DFT results

HSE06 run on cubic ZnGeClF3 (P213) finished: theoretical density = 2.72 g cm⁻³, energy relative to the most stable decomposition products = 41 meV per atom
r²SCAN run on orthorhombic GaNi2Sc7 (Cmc21) finished: shear modulus G = 24 GPa, Young's modulus = 65 GPa
DD-r2SCANH with spin-orbit coupling run on rhombohedral Mg3GeSb4B4F34 (R3) finished: DD-r²SCANH Eg(min. direct) − Eg(fundamental) = 0.04 eV
r2SCAN+rVV10 run on Na3SbTe3 (R3c) finished: heat of formation = -0.76 eV per atom
r²SCAN run on triclinic AlGa3O6 (P-1) finished: heat of formation = -2.38 eV per atom
r2SCAN+rVV10 run on K3NaMg2Ge2O8 (Pca21) finished: magnetic moment = 0.00 μB per atom
Meep, on r2SCAN with the gap of HSE06 run on tetragonal Y3Gd4LaO8Te2F4 (P4mm), gap: HSE06, wavelength: 193, period: 100, width: 30, height: 150 finished: wire-grid extinction ratio (ER) at λ = 193 nm = 53.5 dB
self-consistent phonons (a learned potential corrected by r2SCAN+rVV10, on DFT's structure as the potential relaxed it when warm) run on trigonal IrNaSe2 (P-3m1), temperature: 300 finished: lowest static phonon frequency in the supercell at room temperature (SCPH, r2SCAN-corrected potential) = 33 cm-1, static frequency of the softest cell-doubling mode at room temperature (SCPH, r2SCAN-corrected potential) = 33 cm-1, static-limit frequency of the softest q = 0 optical phonon at room temperature from SCPH with a machine-learned force field corrected to r²SCAN = 125 cm-1, lowest optical phonon frequency at q = 0 in the static limit, if the mode is polar, at room temperature from SCPH with a machine-learned potential corrected to r2SCAN = 125 cm-1, lattice anharmonicity σ at room temperature calculated by SCPH with an r2SCAN+rVV10-corrected machine-learning force field = 0.16, equilibrium volume at room temperature (SCPH, r2SCAN-corrected MLIP) = 20.46 Å³/atom
r²SCAN run on trigonal Zn3Ni4Co2Ta3 (P-3m1) finished: heat of formation = -0.24 eV per atom
r²SCAN run on rhombohedral Zr3Sc4MnN8 (R-3m) finished: bulk modulus B = 225 GPa
r2SCAN+rVV10 run on orthorhombic Ga4CdAs2Se4 (C222) finished: bulk modulus B = 49 GPa
Boltzmann equation in PET-MAD, on a structure that the potential relaxed and DFT didn't run on tetragonal ZnMg2F6 (P42/mnm), temperature: 300 finished: off-diagonal share of the lattice thermal conductivity at room temperature in an MLIP-based BTE calculation = 7.89 %, four-phonon scattering fraction for heat-carrying phonons at room temperature (BTE, MLIP) = 7.9 %, thermal-conductivity-weighted median phonon mean free path at room temperature from the BTE with a machine-learning interatomic potential = 20.4 nm, BTE-calculated a-axis lattice thermal conductivity κL at room temperature using a machine learning potential (MLP) = 8.30 W m-1 K-1, lattice thermal conductivity along the b axis at room temperature from the Boltzmann transport equation with a machine-learning potential = 8.30 W m-1 K-1, lattice contribution to the c-axis thermal conductivity at room temperature from Boltzmann transport theory with a machine learning potential (MLP) = 10.41 W m-1 K-1
r2SCAN+rVV10 run on TlBa6Ag3Te14 (P63/mcm) finished: heat of formation = -1.15 eV per atom
r²SCAN run on triclinic Cd3Li2SiTe3S3 (P1) finished: bulk modulus B = 35 GPa
r²SCAN run on rhombohedral Zr2BS (R-3m) finished: bulk modulus B = 144 GPa
r²SCAN run on trigonal W7Ti2La4O27 (P321) finished: mean atomic volume = 13.1 Å³/atom
r2SCAN+rVV10 run on Tl3TaSe2 (R3m) finished: magnetic moment = 0.00 μB per atom
HSE06 run on monoclinic WLu6O12 (P21/c) finished: theoretical minimum direct energy gap = 4.29 eV
GIPAW in r2SCAN-L, on the structure from rev-vdW-DF2 run on monoclinic PdNa2TeS (Cm), element: Na finished: mean shift of ²³Na = 20.8 ppm, largest span of ²³Na's shielding = 31.6 ppm
strained cells' levels (r2SCAN, without spin-orbit coupling) run on chalcopyrite-ordered Ga2SbAs finished: deformation potential E_def of the valence band = 2.0 eV
harmonic phonons (r2SCAN, with PBEsol+U's Born charges) run on cubic W3Gd2O12 (P213) finished: r2SCAN-calculated lowest optical vibrational frequency at Γ (minus sign for imaginary modes) = 31 cm-1, highest zone-centre mode frequency from r²SCAN, neglecting LO–TO splitting = 1010 cm-1, ω_min at cell-doubling q-points (r2SCAN, negative if imaginary) = 28 cm-1, frequency of the leading phonon instability in r²SCAN (negative, 0 if no mode is unstable) = 0 cm-1, highest phonon frequency calculated with r2SCAN = 1010 cm-1, mean vibrational frequency from the r²SCAN functional = 357 cm-1
r²SCAN run on monoclinic TiGeO4 (P21/c) finished: theoretical density = 5.18 g cm⁻³, energy relative to the most stable decomposition products = 46 meV per atom, cohesive energy Ec = 5.85 eV per atom
HSE06 run on monoclinic Be2AcSmO5 (P21/c) (remark: 4f levels left out) finished: theoretical minimum direct energy gap = 5.93 eV, theoretical band gap in the presence of spin-orbit coupling = 5.89 eV
PBEsol run on tetragonal Co4Ca (I4/mmm) finished: phonon contribution to the resistivity at room temperature along the best-conducting axis = 7.75 μΩ cm, mean spin polarisation of the phonon-limited current = 90 %, magnitude of the mean phonon-limited current spin polarization = 90 %, maximum current spin polarization in any direction (electron–phonon scattering only) = 95 %
r²SCAN run on tetragonal TcZrGe (P4/nmm) finished: heat of formation = -0.56 eV per atom
Boltzmann equation in r2SCAN+rVV10, with Hg's mass set to 112.4 run on orthorhombic HgMgBaSb2 (Pnma), temperature: 300, mass of: Hg, mass: 112.4 finished: coherence fraction κC/(κP + κC) at room temperature from r2SCAN BTE calculations with one element's mass modified = 26.56 %, Γ_4ph/Γ_total of heat-carrying phonons at room temperature (r2SCAN, BTE, mass of one element changed) = 19.4 %, Λ50 at room temperature (phonon BTE, r2SCAN, mass of one element changed) = 8.0 nm, κph,a (300 K, r2SCAN BTE, modified mass for one atomic species) = 0.34 W m-1 K-1, r2SCAN lattice thermal conductivity κ_lat in the b direction at room temperature from the Boltzmann transport equation with one element's mass altered = 0.73 W m-1 K-1, κph ∥ c (300 K, phonon BTE, DFT-r2SCAN, modified mass for one element) = 0.47 W m-1 K-1
r2SCAN+rVV10 run on hexagonal Hf4GeN3 (P63/mmc) finished: theoretical density = 12.96 g cm⁻³, energy relative to the most stable decomposition products = 80 meV per atom, cohesive energy Ec = 7.26 eV per atom, total DOS at the Fermi energy = 0.31 per eV per atom
HSE06 run on Hf3Zr4GeO16 (P-42m) finished: magnetic moment = 0.00 μB per atom
Boltzmann equation in PET-OMat, on a structure that the potential relaxed and DFT didn't run on rhombohedral CrAlF6 (R-3), temperature: 300 (remark: without scattering by spins) finished: lattice thermal conductivity along the b axis at room temperature from the Boltzmann transport equation with a machine-learning potential = 8.96 W m-1 K-1, lattice contribution to the c-axis thermal conductivity at room temperature from Boltzmann transport theory with a machine learning potential (MLP) = 13.41 W m-1 K-1
a learned potential, harmonic, on a structure that the potential relaxed and DFT didn't run on hexagonal Pt3BaGe2 (P6/mmm) finished: MLIP-predicted lowest ω_opt(Γ) (< 0 if imaginary) = 27 cm-1, ω_max(Γ) (MLIP, no LO-TO splitting) = 213 cm-1, lowest phonon frequency at cell-doubling wavevectors from a machine-learning potential (negative if imaginary) = 29 cm-1, largest imaginary phonon frequency from a machine-learning potential (given as negative, 0 if none) = 0 cm-1, phonon ω_max (MLIP) = 233 cm-1, mean phonon frequency ⟨ω⟩ (MLIP) = 112 cm-1
r²SCAN run on tetragonal ScGeO (P4/nmm), (101) surface plane finished: workfunction = 4.30 eV
r²SCAN run on hexagonal AlBaGe (P63/mmc), (10-13) surface plane finished: surface energy = 0.70 J/m^2